DFT-r2SCAN predicts that a Sn-for-Hf substitution in trigonal Y2HfN3 in P-3m1 (1 in 4) (remark: doubtful) has a substitution energy of 5.88 eV. DFT-PBEsol gives an Ag-for-Cu substitution in monoclinic Li5CuO4 in C2/m (1 in 7) a substitution energy of 1.01 eV. DFT-PBEsol predicts that As substituting for Pt in Pt2In3 in P-3m1 (1 in 12) (remark: doubtful) has a substitution energy of 2.03 eV. PET-OMat-S (machine-learned potential) predicts that As substituting for N in RuCd2C6N6 in P-31m (1 in 18) has a substitution energy of 3.33 eV.